Computed values

compound & symmetry & case & method & result \\
\hline
InGaSe$_2$I$_2$ & Cm & +1.5% biaxial strain in the (010) plane & PET-OMat-S+D3(BJ) (machine-learned potential) & lowest zone-centre optic mode frequency (negative when imaginary) 26.69 cm^-1 \\
Na$_2$In$_2$S$_3$Se & C2 & - & PET-MAD-S 1.6 (machine-learned potential) & Hill-averaged shear modulus G$_H$ 9.39 GPa; VRH Young's modulus 25.60 GPa; Voigt-Reuss-Hill Poisson ratio ν$_{VRH}$ 0.363; polycrystalline longitudinal sound velocity 3.571 km/s; transverse wave speed c$_T$ in a polycrystalline solid 1.656 km/s; Debye temperature from elastic wave velocities 184.4 K \\